Simulation summary

Crystal & Symmetry & System & Method & Result & measured \\
\hline
trigonal NbAlN₂ & P3m1 & - & PBE & resistivity times mean free path, ρλ (in the basal plane) 16.89 10⁻¹⁶ Ω m²; resistivity times mean free path, ρλ (along c) 16.47 10⁻¹⁶ Ω m² & - \\
trigonal PdPt & P-3m1 & fixed PdNi cell & PBE & resistivity times mean free path, ρλ (in the basal plane) 4.250 10⁻¹⁶ Ω m²; resistivity times mean free path, ρλ (along c) 4.104 10⁻¹⁶ Ω m² & - \\
MgPb & P63/mmc & on the lattice of PtPb & PBEsol & resistivity times mean free path, ρλ (in the basal plane) 9.823 10⁻¹⁶ Ω m²; resistivity times mean free path, ρλ (along c) 9.166 10⁻¹⁶ Ω m² & - \\
trigonal WMoN₂ & P3m1 & - & PBE & resistivity times mean free path, ρλ (in the basal plane) 10.89 10⁻¹⁶ Ω m²; resistivity times mean free path, ρλ (along c) 7.265 10⁻¹⁶ Ω m² & - \\
hexagonal Ru₂CoNi & P-6m2 & - & PBEsol & resistivity times mean free path, ρλ (in the basal plane) 5.099 10⁻¹⁶ Ω m²; resistivity times mean free path, ρλ (along c) 9.503 10⁻¹⁶ Ω m² & - \\
tetragonal HfCd & P4/nmm & - & PBE & resistivity times mean free path, ρλ (in the basal plane) 14.16 10⁻¹⁶ Ω m²; resistivity times mean free path, ρλ (along c) 19.17 10⁻¹⁶ Ω m² & - \\
hexagonal WC & P-6m2 & - & PBEsol & resistivity times mean free path, ρλ (in the basal plane) 23.85 10⁻¹⁶ Ω m²; resistivity times mean free path, ρλ (along c) 28.19 10⁻¹⁶ Ω m²; Poisson's ratio (Hill average) 0.209; longitudinal speed of sound in a polycrystal 7.141 km/s; transverse speed of sound in a polycrystal 4.329 km/s; elastic Debye temperature 654.2 K & Poisson's ratio 0.22 (hexagonal), longitudinal speed of sound 6655 m/s, transverse speed of sound 4.18 km/s (ultrasonic), Debye temperature 453 K \\
γ-molybdenum monocarbide & - & external pressure of 9 GPa & PBE & resistivity times mean free path, ρλ (in the basal plane) 15.27 10⁻¹⁶ Ω m²; resistivity times mean free path, ρλ (along c) 18.58 10⁻¹⁶ Ω m² & - \\
AlB2-type vanadium diboride & - & - & PBE & resistivity times mean free path, ρλ (in the basal plane) 7.776 10⁻¹⁶ Ω m²; resistivity times mean free path, ρλ (along c) 6.292 10⁻¹⁶ Ω m² & - \\
hexagonal close-packed yttrium & - & - & PBEsol & resistivity times mean free path, ρλ (in the basal plane) 13.87 10⁻¹⁶ Ω m²; resistivity times mean free path, ρλ (along c) 6.198 10⁻¹⁶ Ω m² & - \\
TiVSi2 & R-3m & - & PBEsol & resistivity times mean free path, ρλ (in the basal plane) 12.15 10⁻¹⁶ Ω m²; resistivity times mean free path, ρλ (along c) 26.27 10⁻¹⁶ Ω m² & - \\